Calculated properties

r²SCAN predicts that the CuZn₃O₉P₂ (111̄) surface [#12] (terminated by O over O (out of ZnO), Zn (out of ZnO) and P) has a moment within spheres of topmost atoms (Cu) of 0.65 μB.

r²SCAN with HSE06 band edges gives a Te_Sb center in monoclinic sodium antimony disulfide [#15] a transition level above valence band (+1/-1) of 0.56 eV and a transition level below conduction band (+1/-1) of 1.01 eV.

r²SCAN predicts that the Al₂₀V₂Gd (110) surface [#227] (terminated by half a plane of VAl over 2 Al) has an outer atoms move out from slab middle (V) of -0.02 Å and an outer atoms move out from slab middle (Al) of -0.32 Å.

r²SCAN with HSE06 band edges gives a V_O center in laurionite-type lead hydroxyiodide a transition level above valence band (+2/0) of 1.28 eV, a transition level below conduction band (+2/0) of 2.40 eV, a transition level above valence band (0/-2) of 3.35 eV and a transition level below conduction band (0/-2) of 0.33 eV.

r²SCAN predicts that the (100) surface of Pd5B2 [C2/c] (ending in Pd over B) has a surface energy of 1.6 J/m2.

r²SCAN with HSE06 band edges predicts that an Ag_Zr center in ferroelectric orthorhombic zirconia has an emission width at 300 K (hole capture at charge -3) of 0.60 eV.

r²SCAN gives the Sr₆YRhB₆O₁₈ (314̄2) surface [#148] (terminated by Sr (out of Sr₂BO) over O, half a plane of O, half a plane of O, SrBO (out of Sr₂BO) and SrB₂O₃) a surface energy of 1.2 J/m2.

r²SCAN+rVV10 predicts that the MnBi₂Cs₂S₅ (100) surface [#62] (terminated by Cs over Cs and S, from the bulk band edges) has an ionization energy of 2.5 eV.

r²SCAN predicts that the GaNi₂Tm₆ (101) surface [#71] (terminated by half a plane of Ga over TmNi) has a tensile surface stress averaged over directions of 0.4 N/m.

r²SCAN with HSE06 band edges gives a C_P center in marcasite-type iron diphosphide (remark: further charges may be stable) a transition level above valence band (+2/0) of 0.77 eV, a transition level below conduction band (+2/0) of 0.80 eV, a transition level above valence band (0/-1) of 0.96 eV and a transition level below conduction band (0/-1) of 0.61 eV.

r²SCAN+rVV10 with HSE06 band edges gives Li on Hg's site in CsLiHgS2 [Cmme] a transition level above valence band (+1/0) of 0.98 eV, a transition level below conduction band (+1/0) of 2.51 eV, a transition level above valence band (0/-1) of 1.11 eV and a transition level below conduction band (0/-1) of 2.38 eV.

r²SCAN+rVV10 gives the CsBrF (110) surface [#139] (terminated by CsBrF over CsBrF) a surface energy of 0.2 J/m2.

r²SCAN+rVV10 with HSE06 band edges predicts that P on Si's site in CsSmSiS4 [P212121] has an emission width at 300 K (hole capture at charge -1) of 0.55 eV.

r²SCAN+U gives the MoLa₃O₇ (010) surface [#19] (terminated by O over O (out of 3 O), half a plane of La₂Mo₂, 2 O (out of 3 O), La₄O₆, O, 3 O and La₂Mo₂, from the bulk band edges) an ionization energy of 4.4 eV.

r²SCAN predicts that a neutral V_Cu center in black dioptase (copper metasilicate) (Cu-rich) has a unrelaxed formation energy of 4.66 eV and a change of net moment of 1.1 μB.

r²SCAN with HSE06 band edges predicts that Zr on Sc's site in La2ScAlO6 [P21/c] (in the growth that favours it most) (remark: further charges may be stable) has a formation energy with Fermi level in mid gap of -1.01 eV.

r²SCAN predicts that the (110) surface of TmRh3C [Pm-3m] (ending in 2 Rh over TmRhC) has a work function of 4.0 eV.

r²SCAN predicts that a dilute Fe impurity in GaZr₃C₂ [#194] (remark: it replaces Ga) has a heat of solution at saturation of 1.57 eV, a change of volume of -1.9 Å³ per solute atom and a solute moment of 3.0 μB.

HSE06 gives a random solid solution of HfS₁.₄₈₇O₀.₅₁₃ [#164] a calculated band gap of 2.4 eV.

HSE06 predicts that the zircon-type ZrSiO₄ (100) surface (terminated by O over ZrSiO₂, from the bulk band edges) has an ionization energy of 9.0 eV.

r²SCAN gives a neutral Cu vacancy in Ca2Cu2Ag [C2/c] (Cu-rich) a unrelaxed formation energy of 0.48 eV and a change of net moment of 0.0 μB.

HSE06 predicts that the Ir₂SrP₂ (0001) surface [#154] (terminated by Ir over P, from the bulk band edges) has an ionization energy of 4.3 eV.

r²SCAN gives the AgPdS₂O₈ (112) surface [#12] (terminated by O over O, from the bulk band edges) an electron affinity of 7.2 eV.

r²SCAN predicts that a (101) slab of W₅Si₃ (pentatungsten trisilicide) [#140] (terminated by W over Si) has a tensile surface stress averaged over directions of 3.1 N/m.

r²SCAN gives the Pt₃FeV₂ (131) surface [#65] (terminated by Pt3FeV2 over Pt3FeV2) a work function of 4.8 eV.

r²SCAN+rVV10 with HSE06 band edges gives a Ni_Ge center in GeSb₄S₇ [#11] (remark: further charges may be stable) a transition level above valence band (+1/0) of 0.01 eV, a transition level below conduction band (+1/0) of 1.62 eV, a transition level above valence band (0/-1) of 1.02 eV, a transition level below conduction band (0/-1) of 0.61 eV, a transition level above valence band (-1/-2) of 1.20 eV and a transition level below conduction band (-1/-2) of 0.43 eV.

r²SCAN gives Zr₅HfC₆ [#12] a nearest neighbours (Hf–C) of 2.34 Å and a nearest neighbours (Zr–C) of 2.35 Å.

r²SCAN with HSE06 band edges gives a S_B center in Tl₃BS₃ [#11] (in the growth that favours it most) a formation energy with Fermi level in mid gap of 0.74 eV.

r²SCAN with HSE06 band edges predicts that a Ce_In center in CuAu-ordered In₀.₅Ga₀.₅P [#115] has a unpaired electrons (charge +1) of 0.00 and a unpaired electrons (charge 0) of 1.

r²SCAN with HSE06 band edges predicts that a Sn_Cd center in SnCdF₆ [#148] (remark: further charges may be stable) has an emission width at 300 K (hole capture at charge 0) of 0.80 eV.

r²SCAN gives the FeMnCuS₄ (110) surface [#91] (terminated by Cu over Mn₂Fe₂S₈) a surface energy of 0.5 J/m2.

r²SCAN with HSE06 band edges gives a C_N center in Ca₅Si₂N₆ [#12] (site 4i at 0.36 0 0.07, in the growth that favours it most) a formation energy with Fermi level at valence band top (charge +1) of 0.95 eV, a formation energy with Fermi level at valence band top (charge 0) of 1.29 eV and a formation energy with Fermi level at valence band top (charge -1) of 2.78 eV.